A Zn atom (bonded to 4 O; 3.83 Å from the defect) at an O vacancy holding one H (charge -1; as H on metal; the missing O was bonded to 2 In and 2 Ga; nearest metals Ga at 1.8 Å, Ga at 2.3 Å, In at 2.5 Å, Zn at 3.4 Å and In at 3.5 Å) in amorphous InGaZnO4 quenched at 270 K/ps was studied in r²SCAN (remark: such values missed their lab check; a learned potential made the glass; the structure isn't a minimum in HSE06; it may ionize in a larger cell; metals trap two of the electrons, and in HSE06 such forms are almost never as stable as charge +1; includes a lasting rearrangement of the glass), where its ⁶⁷Zn NQCC (C_Q) equals 17.6 MHz and its EFG asymmetry parameter η equals 0.65.